{"compound": "monoclinic C₁₇H₁₉ClN₂S", "space_group": "Pc", "method": "r2SCAN+rVV10", "field gradient Vzz (S) [×10²¹ V/m²]": -22.5, "field gradient's asymmetry (S)": 0.83, "quadrupole coupling size (S) [MHz]": 37.8, "highest NQR line (S) [MHz]": 20.9, "field gradient Vzz (Cl) [×10²¹ V/m²]": -2.98, "field gradient's asymmetry (Cl)": 0.80}
{"compound": "orthorhombic Ba₆AgAu₅", "space_group": "Immm", "method": "DFT-r2SCAN", "interband ε2 (0.5 eV)": 5.7, "interband ε2 (0.75 eV)": 2.2, "interband ε2 (1 eV)": 3.9, "interband ε2 (1.25 eV)": 5.2, "interband ε2 (1.5 eV)": 6.6, "interband ε2 (2 eV)": 5.6}
{"compound": "orthorhombic Ti₆GaSb", "space_group": "Amm2", "method": "DFT-r2SCAN", "electrons per atom (filled shells, Sb 5s)": 1.5, "band centre from the Fermi level (filled shells, Sb 5s) [eV]": -10.73, "electrons per atom (filled shells, Sb 5p)": 3.8, "band centre from the Fermi level (filled shells, Sb 5p) [eV]": -4.11}
{"compound": "hexagonal CaPtGa", "space_group": "P6₃/mmc", "method": "DFT-r2SCAN", "resistivity times mean free path along worst axis [×10⁻¹⁶ Ω m²]": 14.4}
{"compound": "triclinic AgTe₂F₉", "space_group": "P1̄", "method": "DFT-r2SCAN", "elastic constant (C24) [GPa]": 3.5, "elastic constant (C25) [GPa]": 0.2, "elastic constant (C26) [GPa]": -0.1, "elastic constant (C34) [GPa]": 6.4, "elastic constant (C35) [GPa]": 2.1, "elastic constant (C36) [GPa]": 2.2}
{"compound": "monoclinic Sr₂LaIrO₆", "space_group": "C2/m", "system": "193Ir nuclear gamma resonance (NGR) spectrum", "method": "DFT-r2SCAN", "isomer shift against Ir metal (Ir) [mm/s]": -0.02}
{"compound": "triclinic ZnCoGe₂O₆", "space_group": "P1̄", "method": "r2SCAN+U shifted to the HSE06 gap", "refractive index at 589 nm (at 43° from a)": 1.92, "refractive index at 589 nm (at 47° from c)": 1.93, "refractive index at 589 nm (at 48° from a)": 1.95}
{"compound": "tetragonal Ca₂Ni₇ZnAs₃", "space_group": "I4̄m2", "method": "DFT-r2SCAN", "resistivity times mean free path along worst axis [×10⁻¹⁶ Ω m²]": 140, "spin polarisation of current [%]": 24}
{"compound": "orthorhombic Ra₂Au", "space_group": "Pnnm", "method": "DFT-r2SCAN", "reflectance (450 nm) [%]": 69, "reflectance (550 nm) [%]": 71, "reflectance (633 nm) [%]": 62, "reflectance (650 nm) [%]": 62}
{"compound": "monoclinic KEu₂MoO₆", "space_group": "C2/m", "method": "DFT-HSE06", "calculated band gap [eV]": 0.09}
{"compound": "hexagonal YNiCu₄", "space_group": "P6̄m2", "method": "DFT-r2SCAN", "plasma frequency [eV]": 4.68, "rms Fermi velocity [×10⁵ m/s]": 4.71, "resistivity times mean free path [×10⁻¹⁶ Ω m²]": 11.8, "lowest plasma frequency [eV]": 3.94, "highest plasma frequency [eV]": 5.87, "resistivity times mean free path along best axis [×10⁻¹⁶ Ω m²]": 8.35}
{"compound": "KFe2Mo2O10H3", "space_group": "C2/m", "method": "DFT-HSE06", "calculated least direct gap [eV]": 2.72}